Calculated properties

Y2CS in R-3m, neutral C vacancy, 28-atom cell, from the pure elements / r2SCAN / formation energy: 1.24 eV